crystal; space group; system; theory; remark; result
amorphous Ga2O3 (a-Ga2O3); -; "O atom (bonded to 3 Ga; 3.15 Å from the defect) at interstitial H (charge +1; as a hydroxyl; nearest metals Ga at 2.4 Å, Ga at 2.5 Å, Ga at 3.0 Å, Ga at 3.1 Å and Ga at 3.2 Å)"; LAK on r²SCAN geometries; "such values missed their lab check; a learned potential made the glass"; NQCC C_Q for ¹⁷O 4.31 MHz
*SiI4 → *SiI3 + *I on the Si/Ti-terminated Ti5Si3(0001) facet; -; -; harmonic transition-state theory on r²SCAN+rVV10//rev-vdW-DF2; "the same calculation in rev-vdW-DF2 missed its lab check on barriers; run without spin, with rev-vdW-DF2's change with spin added; the program warned about an electronic state; an earlier saddle may be higher; it probably has a faster way to split; no saddle, and the path may rise further"; "200 °C forward rate constant, log10(k/s⁻¹) 12.1; 300 °C forward rate constant, log10(k/s⁻¹) 12.1; 400 °C forward rate constant, log10(k/s⁻¹) 12.2; base-10 logarithm of the per-site reverse rate constant in s⁻¹ at 300 °C and unit coverages -20.6; log10 of the reactive sticking coefficient at 300 °C 0.0"
cleavage of the Si-Si linkage in the Si cluster model SiH3-SiH3 by H2O in aqueous solution; -; neat H₂O, associative path, 4 added explicit H₂O; DLPNO-CCSD(T)/CBS//B3LYP-D4 plus ωB97M-V/SMD solvation; "this method missed its lab check; the change with temperature is unreliable"; "base-10 logarithm of the per-bond Eyring rate (s⁻¹) in neat water at 80 °C -9.6; base-10 logarithm of the per-bond Eyring rate (s⁻¹) in neat water at 160 °C -6.9"
amorphous 2:1:3 indium-gallium-zinc oxide; -; "Zn atom (with a share of the trapped electrons; neighbours O at 2.01, 2.01 and 2.12 Å; nearest metal Zn at 2.42 Å; 4.44 Å from the defect) at interstitial H (charge -1; as a hydroxyl; nearest metals Zn at 2.5 Å, Ga at 2.7 Å, Zn at 2.7 Å, In at 2.9 Å and In at 2.9 Å)"; r²SCAN ΔSCF; "not checked against measurements; a learned potential made the glass; it may ionize in a larger cell; metals trap two of the electrons, and in HSE06 such forms are almost never as stable as charge +1; includes a lasting rearrangement of the glass; without the cell's charged background, about 0.2 eV higher per unit of positive charge"; ΔEB(Zn 2p) with respect to the pristine-film Zn average 0.33 eV
non-crystalline In-Ga oxide of metal composition In:Ga = 1:2; -; O atom (bonded to 3 In at 2.10 to 2.16 Å), quenched structure 5, no defects; LAK on r²SCAN geometries; "such values missed their lab check; a learned potential made the glass"; NQCC C_Q for ¹⁷O 4.84 MHz
wet-etch step in which aqueous HF2⁻ breaks the Si-O bond of the SiO2 cluster model Si(OH)2F-OSi(OH)3; -; associative path, 1 extra explicit water, 1 M etchant; r²SCAN-D4/SMD//B3LYP-D4; "this method missed its lab check; with so few waters the barrier may be far off"; "free energy of activation ΔG_act (25 °C, max. rise from reactants or any prior minimum) 38.2 kJ/mol; log10 of the Eyring rate constant per bond (s⁻¹) at 25 °C and 1 M etchant 6.1"
interstitially incorporated Mo in amorphous Y2O3; -; q = +3, cell-to-cell mean; r2SCAN; a learned potential made the glass; "Bader charge of Mo at the transition state of migration 1.61 e; transition-state total magnetic moment for migration 3 μB; nearest-neighbor distance of Mo at the transition state of migration 1.92 Å; glass strain energy at the top of the migration barrier 4.60 eV"
TiAl3; I4/mmm; Bi migration by the vacancy mechanism, on Al's site, paired with a vacancy of Al, rich limits set by the pure elements or spontaneous vacancies, ignoring other compounds; RPBE on r²SCAN geometries; "the same calculation in r2SCAN missed its lab check; an upper bound; diffusion in real samples may be far faster"; "activation energy of diffusion with equilibrium vacancies, Ti-rich 2.24 eV; activation energy of diffusion with equilibrium vacancies, Al-rich 2.76 eV"
third intermediate in the aqueous cleavage of the Si-O bond of SiF3-OSn(OH)3 (a cluster model of a silicate of Sn) by HF2⁻; -; "3 further explicit waters, etchant at 1 mol/L, associative path; at this point: adduct"; B3LYP-D4/C-PCM; -; Si–O distance to the leaving group 1.828 Å
gaseous CoCl2(NH3); -; name: amminedichlorocobalt; binary-encounter-Bethe (BEB) theory on Hartree-Fock orbitals with an ωB97M-V threshold; not checked against measurements; "kiz (Maxwellian, Te = 2 eV) 2.7e-16 m³/s; kiz (Maxwellian, Te = 3 eV) 2.4e-15 m³/s"
exchange reaction HfH3I(g) + BH3(g) → HfH4(g) + BH2I(g); -; -; r²SCAN-D4//ωB97X-D3(BJ); not checked against measurements; ΔH_rxn at 298 K 128.9 kJ/mol
non-crystalline In-Zn oxide of metal composition In:Zn = 1:1; -; "In atom (bonded to 5 O; 2.57 Å from the defect) at interstitial H (charge +1; as a hydroxyl; nearest metals In at 2.6 Å, In at 2.7 Å, In at 2.8 Å, Zn at 3.0 Å and In at 3.1 Å)"; HSE06 on r²SCAN geometries; "such values missed their lab check, which had only other elements; a learned potential made the glass"; indium-115 quadrupolar coupling C_Q 325 MHz
the aqueous cleavage of the Si-Si bond of Si(OH)F-Si on an edge of a ten-atom cage cut from silicon and capped with H, as on a (100) face (a cluster model of silicon) by NH2O⁻; -; 3 further explicit waters, etchant at 1 mol/L, associative path; B3LYP-D4/C-PCM; this method missed its lab check; rise in G at 25 °C evaluated between the same two points as the ωB97M-V barrier 40.9 kJ/mol
monoclinic-phase HfO2(010) capacitor with W(110) electrodes and 5.6 excess O atoms per nm²; -; "added O atom (bonded to 3 W at 2.07 to 2.19 Å and 2 Hf at 2.28 to 2.78 Å; 1.3 Å outside the electrode's outer plane) at interstitial O (1.3 Å outside the electrode's outer plane) in a stack"; r2SCAN; one small model of the interface; ground-state net Bader charge on the oxygen atom -1.27 e
aqueous ionization of [Ca(C2H3O2)(H2O)6]⁺ to [Ca(C2H3O2)(OH)(H2O)4] and H⁺ accompanied by H2O loss; -; ligand, in any protonation state: acetate; PBE0-D3(BJ)/SMD//B3LYP-D4 with 12 explicit outer waters; "the same calculation in ωB97M-V/SMD missed its lab check; the method's mean absolute error on like measurements is 2.2 log units"; acid dissociation exponent at 25 °C 9.5
amorphous 1:4:1 indium-gallium-zinc oxide; -; O atom (bonded to 1 In and 2 Ga at 1.82 to 2.17 Å), quenched structure 5, no defects; LAK on r²SCAN geometries; "such values missed their lab check; a learned potential made the glass"; NQCC C_Q for ¹⁷O 5.02 MHz
CO adsorbed on Si(111)-(1×1)-F with monolayer F termination of the top Si atoms; -; coverage 0.87 × 10¹⁴ cm⁻², molecular state; RPBE-D3//r²SCAN+rVV10; "not checked against measurements; an idealized termination"; electronic adsorption energy ΔE_ads, exothermic negative -0.09 eV
α-AlF3(01-12) at its sixfold site; -; reaction Al(dmae)2* + F* + Hdmae(g) → Al(dmae)3* + HF(g) (dmae = 2-dimethylaminoethoxide) at a top Al atom (originally bonded to 6 F), 1.92 nm² cell; r²SCAN+rVV10; "not checked against measurements; a state may be metastable; crowded by its periodic images"; reaction energy ΔE for taking up the ligand 0.24 eV
ordered Mg0.75Cd0.25Te; #215; Te-site Ge (Ge_{Te}), ordered alloy; DD-RSH-CAM; -; "zero-phonon line energy E_ZPL for capture of a hole by the defect with charge -1 1.80 eV; E_rel (h⁺ capture at q = -1) 0.51 eV; average phonon energy for hole capture in charge state -1 24 meV; lower limit of the Huang-Rhys parameter for hole capture at q = -1 21.1; classical activation barrier to radiationless hole capture at a centre of charge -1 0.81 eV; emission peak energy for radiative hole capture in charge state -1 1.29 eV"
organosilicate glass (SiCOH) with one methyl group to each Si (modelled as Si22C22O33H66); -; reaction Si-O + CH3OH → Si-OCH3 + H-O of one molecule with one Si-O bond, at one 1.62 Å bond picked as typical, with the attacked Si bonded to 3 O and 1 C, and the leaving O to 2 Si at an angle of 132° to the bond; PBE0-D3(BJ) on r²SCAN+rVV10 geometries; "the same calculation in r2SCAN+rVV10 missed its lab check on reaction energies; the glass is a bond-switching model"; net reaction energy E_rxn (reference: molecule in vacuum and empty glass matrix, negative values favorable) 0.38 eV
amorphous 5:1:3 indium-gallium-zinc oxide; -; "O atom (bonded to 2 In and 1 Zn; 3.22 Å from the defect) at an O vacancy (charge 0; the missing O was bonded to 2 In and 2 Zn; nearest metals Zn at 1.5 Å, In at 1.9 Å, In at 2.0 Å, Zn at 2.9 Å and Zn at 3.5 Å)"; HSE06 on r²SCAN geometries; "such values missed their lab check; a learned potential made the glass; the structure isn't a minimum in HSE06"; NQCC C_Q for ¹⁷O 5.38 MHz
α-quartz silicon(IV) oxide; #154; Li–C complex (Li_{i}–C_{Si}), charge 0, spin 1/2, about C1 symmetry, nucleus: Si with 4 O at 1.61 to 1.64 Å, 2.66 Å from the atom with the most spin; PBEsol on HSE06 geometries; -; spin-up minus spin-down electron count in the atom's Voronoi cell 0.007 electrons
dimolybdenum nitride; #141; Mo-site Fe (Fe_{Mo}); RPBE on r²SCAN geometries; "not checked against measurements; the host's order may not be its lowest; the perfect host can distort, which makes this less sure; may not be converged with the cell's size"; solution energy of Fe relative to bulk Fe and bulk Mo 0.25 eV
bare NiSi(010), in the setting Pnma, whose b is the shortest axis; -; "surface Si atom (bonded to 4 Ni and Si, and to Si of the adsorbate; 0.2 Å above the adsorbate-free surface's top heavy atom) beside reacted SiMe3(NHSiMe3) (split into C3H9Si (on Si) and C3H10NSi (on Si)), coverage 0.44 per nm²"; r²SCAN ΔSCF on r²SCAN+rVV10 geometries; "its lab check passed, but had no case like this; the thin slab distorts; the surface is metastable, as it has a lower form; other products may be lower"; "Si 2p3/2 binding energy (referenced to the Fermi level, calibrated to one measured line) 98.92 eV; Si 2p3/2 BE shift from the substrate signal -0.64 eV; ΔBE_initial(Si 2p3/2) vs. substrate peak -0.61 eV; final-state relaxation term in BE(Si 2p3/2) − BE(substrate Si 2p3/2) -0.03 eV"
clean GaSb(110) surface; -; "reaction CBr4(g) → CBr3* + Br* (dissociative adsorption; CBr3 goes to the Sb atom and Br to the Ga atom) at two bonded surface atoms (bare Ga and bare Sb), A = 1.58 nm² per surface cell"; HSE06-D3(BJ)//r²SCAN+rVV10; not checked against measurements; "binding energy before reaction (negative if bound) -0.76 eV; product energy referenced to the separated reactants -2.72 eV"
tungsten silicide; #139; migration of the Cl interstitial, 1 bar Cl2 atmosphere, fastest transport direction, lying in the (001) plane, ideal dilute solution assumed, compound formation excluded; r²SCAN+rVV10 + harmonic transition-state theory on rescaled r²SCAN geometries and vibrations; not checked against measurements; "log₁₀[Φ/(atoms m⁻¹ s⁻¹)] at 100 °C -122.4; log₁₀[Φ/(atoms m⁻¹ s⁻¹)] at 400 °C -60.0; log₁₀[Φ/(atoms m⁻¹ s⁻¹)] at 800 °C -31.0"
bare θ-TaN(0001), ending in Ta; -; ordered monolayer of the thiol C12H26S (R-SH → RS* + ½ H2, R = dodecyl), 5.38 molecules per nm², 2 per cell; BEEF-vdW on rev-vdW-DF2 geometries; not checked against measurements; work function of the unfunctionalized surface 5.25 eV
CF2 adsorbed on fluorinated wurtzite ZnO(0001), with 5.6 bridging F per nm²; -; coverage 0.92 × 10¹⁴ cm⁻², molecular state; r²SCAN+rVV10; "the slab has an unscreened polarization field; a bond of the surface opens"; "total Bader charge summed over the adsorbate atoms, net of nuclear charge -0.01 e; vacuum level shift ΔE_vac due to adsorption 0.31 eV"
amorphous 2:1:1 indium-gallium-zinc oxide; -; O atom (bonded to 2 In and 1 Ga at 1.90 to 2.07 Å), quenched structure 8, no defects; r²SCAN with semicore states; "such values missed their lab check; a learned potential made the glass"; NQCC C_Q for ¹⁷O 4.60 MHz
heavily doped InGaZnO4 (R3m) in which 3.1×10²¹ titanium atoms per cm³ replace 25% of the zinc atoms; -; crystal with separate Ga and Zn layers, neutral dopants in a periodic supercell, undoped r2SCAN lattice parameters, Cs site symmetry, without SOC; LAK on r²SCAN geometries; "the same calculation in HSE06 missed its lab check; another form is close in energy, and other methods may prefer it"; "calculated band-gap change ΔEg for jellium electron doping of the pure host to the same carrier concentration 0.034 eV; absorption-edge blueshift for the pristine host with as many added electrons and a uniform compensating background 2.003 eV; optical effective mass of the undoped host with the same number of electrons added in a jellium background 0.644 m_e; unscreened ωp of the jellium-compensated pristine host at equal electron concentration 2.56 eV"
red copper oxide; #224; vacancy–Zn complex (V_{O}–Zn_{Cu}), lowest formation energy configuration for each q; HSE06; "the supercell may bias an open shell's anisotropy; not checked against measurements"; "thermodynamic transition level ε(+1/0) relative to the valence band maximum at a hydrostatic volumetric strain of -1.5% 1.398 eV; thermodynamic transition level ε(+1/0) relative to the valence band maximum at a hydrostatic volumetric strain of +1.5% 1.354 eV; charge transition level ε(+1/0) relative to the VBM at -2% biaxial strain in the (001) plane, most favorable defect orientation 1.326 eV; charge transition level ε(+1/0) relative to the VBM at +2% biaxial strain in the (001) plane, most favorable defect orientation 1.270 eV; (+1/0) charge transition level above the VBM at -1% strain under uniaxial stress along [110], most favorable defect orientation 1.351 eV; (+1/0) charge transition level above the VBM at +1% strain under uniaxial stress along [110], most favorable defect orientation 1.352 eV"
Ir; Fm-3m; free-standing 2.04 nm diameter [100] nanowire, 88 atoms per repeat; RPBE on rescaled r²SCAN geometries; this method missed its lab check on elements' work functions; WF 4.98 eV